Simulation summary

Within rev-vdW-DF2, the reaction Al(acac)I* → AlI* + acac* on Al-terminated NiAl(100) (acac: acetylacetonate) (remark: this method missed its lab check) is found to have an activation energy from the adsorbed reactant of 0.89 eV. Within optB88-vdW//rev-vdW-DF2, the reaction Ru(C2H5)Cp(CO)2* → Ru(C2H5)Cp(CO)* + CO* on Ru(10-11) (remark: the same calculation in rev-vdW-DF2 missed its lab check; the saddle is mainly another motion than the bond's breaking) is found to have an activation energy from the adsorbed reactant of 0.25 eV.